| formula | system | theory | remark | net s spin on the atom (in its PAW sphere) [electrons] | net p spin on the atom (in its PAW sphere) [electrons] | net d spin on the atom (in its PAW sphere) [electrons] |
|---|---|---|---|---|---|---|
| low-density amorphous structure of InGaZnO₄ at 4.75 grams per cubic centimetre | In atom (neighbours O at 2.05, 2.12 and 2.15 Å; nearest metal Zn at 3.04 Å; 3.51 Å from the defect) with the most spin in its sphere at an O vacancy holding one H (charge 0; as H on metal; the missing O was bonded to 1 Ga and 2 Zn; nearest metals Ga at 1.7 Å, Zn at 2.8 Å, Zn at 2.8 Å, In at 3.0 Å and In at 3.6 Å) | r2SCAN | a learned potential made the glass; this form is never the stable one in HSE06 | 0.216 | 0.111 | -0.007 |